Simulation summary

compound, space group, method, formation energy [eV per atom]
Ag1 Cs2 F6 Pd1, No. 225, r2SCAN, -2.14
C1 Te2 V2, No. 164, r2SCAN+rVV10, -0.43
Er1 La1 S3, No. 11, r2SCAN, -2.48
Fe3 Mn1 Ti4, No. 123, r2SCAN, -0.20
BaAl2, P4/nmm, r2SCAN, -0.29
Al1 Ni4 Y1, No. 65, r2SCAN, -0.49
TaNb6Pt, Pm-3, r2SCAN, -0.23
PaSn4S7, Cm, r2SCAN+rVV10, -0.82
H1 K1 P2 S6, No. 15, r2SCAN+rVV10, -0.45
Ag1 Mg3 Ni2, No. 123, r2SCAN, -0.12
CaCuScSe3, Cmcm, r2SCAN, -1.63
Zr4SnS8, R-3m, r2SCAN, -1.59
Sc3Ni8Sb, R3m, r2SCAN, -0.42
Mg1 Pd1 Rh1 Ti1, No. 216, r2SCAN, -0.69
La4Ge2Bi, I-42d, r2SCAN, -1.01
O2 Sb3 Sr6, No. 139, r2SCAN+rVV10, -1.87